DFT-HSE06 run on In4AsSb3 [Pmm2, orthorhombic], (001)-plane biaxial strain: -1% finished: mean atomic volume = 33 Å3/atom